Calculated properties

* non-crystalline InGaZnO4 formed by cooling at 3 kelvin per picosecond, In atom (neighbours O at 2.04, 2.14, 2.28, 2.41 and 2.58 Å; H at 1.78 Å; nearest metal In at 3.14 Å; 1.78 Å from the defect) at an O vacancy holding one H (charge -1; as H on metal; the missing O was bonded to 2 In and 1 Zn; nearest metals Zn at 1.4 Å, Ga at 1.5 Å, In at 2.4 Å, Zn at 2.9 Å and Zn at 3.5 Å): HSE06 on r2SCAN geometries (remark: such values missed their lab check, which had only other elements; a learned potential made the glass; metals trap two of the electrons, and in HSE06 such forms are almost never as stable as charge +1) ¹¹⁵In NQCC (C_Q) -340 MHz, EFG tensor asymmetry 0.82
* amorphous indium gallium oxide with an atomic In:Ga ratio of 3:1, In atom (bonded to 7 O; to 6 O without the defect; 2.66 Å from the defect) at interstitial H (charge +1; as a hydroxyl; nearest metals In at 2.6 Å, In at 2.7 Å, In at 2.8 Å, Ga at 2.9 Å and In at 3.5 Å): r²SCAN (remark: such values missed their lab check, which had only other elements; a learned potential made the glass) ¹¹⁵In NQCC (C_Q) 242 MHz, EFG tensor asymmetry 0.45
* amorphous oxide with a metal composition of In:Ga:Zn = 2:1:2, In atom (bonded to 5 O; 3.65 Å from the defect) at an O vacancy holding one H (charge -1; as H on metal; the missing O was bonded to 1 In, 1 Ga and 2 Zn; nearest metals Ga at 1.5 Å, In at 1.9 Å, Zn at 2.2 Å, In at 3.0 Å and In at 3.6 Å): r²SCAN (remark: such values missed their lab check, which had only other elements; a learned potential made the glass; metals trap two of the electrons, and in HSE06 such forms are almost never as stable as charge +1) ¹¹⁵In NQCC (C_Q) 258 MHz, EFG tensor asymmetry 0.26
* amorphous oxide with a metal composition of In:Ga:Zn = 3:1:1, In atom (bonded to 6 O at 2.09 to 2.41 Å), defect-free, melt-quenched sample 2: HSE06 on r2SCAN geometries (remark: such values missed their lab check, which had only other elements; a learned potential made the glass; the sign means little, as η is near 1) ¹¹⁵In NQCC (C_Q) 191 MHz
* amorphous In-Zn oxide (In:Zn = 2:1), In atom (bonded to 6 O; 2.57 Å from the defect) at interstitial H (charge +1; as a hydroxyl; nearest metals Zn at 2.3 Å, In at 2.6 Å, In at 2.6 Å, Zn at 2.6 Å and In at 2.9 Å): r²SCAN (remark: such values missed their lab check, which had only other elements; a learned potential made the glass) ¹¹⁵In NQCC (C_Q) -292 MHz, EFG tensor asymmetry 0.77
* amorphous form of In2O3, In atom (bonded to 5 O; to 6 O without the defect; 4.00 Å from the defect) at interstitial H (charge -1; as a hydroxyl; nearest metals In at 2.6 Å, In at 2.7 Å, In at 2.7 Å, In at 2.8 Å and In at 2.9 Å): LAK on r2SCAN geometries (remark: such values missed their lab check, which had only other elements; a learned potential made the glass; it may ionize in a larger cell; metals trap two of the electrons, and in HSE06 such forms are almost never as stable as charge +1) ¹¹⁵In NQCC (C_Q) 106 MHz
* amorphous oxide with a metal composition of In:Ga:Zn = 3:1:2, In atom (bonded to 5 O at 2.07 to 2.18 Å) (the lower in coupling of 2 such), defect-free, melt-quenched sample 5: r²SCAN (remark: such values missed their lab check, which had only other elements; a learned potential made the glass) ¹¹⁵In NQCC (C_Q) 153 MHz, EFG tensor asymmetry 0.26
* amorphous In-Ga-Zn oxide (In:Ga:Zn = 4:2:3), In atom (with a share of the trapped electrons; neighbours O at 2.10, 2.18, 2.21 and 2.22 Å; nearest metal Ga at 2.91 Å; 4.66 Å from the defect) at interstitial H (charge -1; as a hydroxyl; nearest metals Ga at 2.4 Å, Zn at 2.5 Å, Ga at 2.8 Å, Ga at 2.9 Å and In at 3.0 Å): r²SCAN (remark: such values missed their lab check, which had only other elements; a learned potential made the glass; it may ionize in a larger cell; metals trap two of the electrons, and in HSE06 such forms are almost never as stable as charge +1; includes a lasting rearrangement of the glass; the sign means little, as η is near 1) ¹¹⁵In NQCC (C_Q) 290 MHz, EFG tensor asymmetry 0.97
* amorphous In-Ga oxide (In:Ga = 2:1), In atom (bonded to 6 O; 3.52 Å from the defect) at interstitial H (charge -1; as H on metal; nearest metals In at 1.8 Å, In at 2.2 Å, Ga at 2.3 Å, In at 2.6 Å and Ga at 3.5 Å): LAK on r2SCAN geometries (remark: such values missed their lab check, which had only other elements; a learned potential made the glass; usually not the lowest form at this charge) ¹¹⁵In NQCC (C_Q) 128 MHz
* amorphous In-Ga-Zn oxide (In:Ga:Zn = 2:1:1), In atom (bonded to 5 O at 2.05 to 2.38 Å), defect-free, quenched sample 2: HSE06 on r2SCAN geometries (remark: such values missed their lab check, which had only other elements; a learned potential made the glass) ¹¹⁵In NQCC (C_Q) 160 MHz
* amorphous oxide with a metal composition of In:Ga:Zn = 10:1:1, In atom (bonded to 5 O at 2.07 to 2.24 Å), defect-free, melt-quenched sample 2: LAK on r2SCAN geometries (remark: such values missed their lab check, which had only other elements; a learned potential made the glass) ¹¹⁵In NQCC (C_Q) -269 MHz
* amorphous In-Ga-Zn oxide (In:Ga:Zn = 4:1:1), In atom (neighbours O at 2.03, 2.06, 2.06 and 2.11 Å; nearest metal Zn at 3.15 Å; 2.37 Å from the defect) at an O vacancy (charge +2; the missing O was bonded to 3 In and 1 Ga; nearest metals In at 2.2 Å, In at 2.4 Å, Ga at 2.6 Å, In at 2.8 Å and In at 3.8 Å): HSE06 on r2SCAN geometries (remark: such values missed their lab check, which had only other elements; a learned potential made the glass; the sign means little, as η is near 1) ¹¹⁵In NQCC (C_Q) -222 MHz, EFG tensor asymmetry 0.99
* amorphous oxide with a metal composition of In:Ga:Zn = 2:2:1, In atom (bonded to 4 O; 2.52 Å from the defect) at interstitial H (charge -1; as H on metal; nearest metals Ga at 1.6 Å, In at 2.5 Å, Zn at 3.3 Å, Zn at 3.3 Å and In at 3.3 Å): r²SCAN (remark: such values missed their lab check, which had only other elements; a learned potential made the glass; usually not the lowest form at this charge; the sign means little, as η is near 1) ¹¹⁵In NQCC (C_Q) -234 MHz, EFG tensor asymmetry 0.95